Computed values

Task: estimate the SCAN+rVV10 result for Ga4O4Si [I-4].
Answer: mean atomic volume 15 Å³/atom

Q: What does DFT-LDA give for PbPtWO6 [P312] (remark: without LO-TO splitting)?
A: The top zone-centre optical mode is 749 1/cm.